{"formula": "interstitial F at the asymmetric 52.2° grain boundary (3 -4 0)/(2 -11 10) (Σ75) in bcc Mo", "case": "site ranked 67 of 129 from the most stable by a learned potential, 0.67 solute atoms per nm²", "xc": "PBEsol + Landauer transport", "remark": "the same calculation in r2SCAN missed its lab check on pure metals' clean boundaries", "increase in resistance-area product over the clean boundary [fΩ m²]": 0.059, "resistance–area product (RA) [fΩ m²]": 0.966, "⟨R⟩ for electrons impinging from the (3 -4 0) grain [%]": 54.3, "⟨R⟩ for electrons impinging from the (2 -11 10) grain [%]": 53.7, "conductance per area from the Landauer formula [×10¹⁵ S/m²]": 0.5593}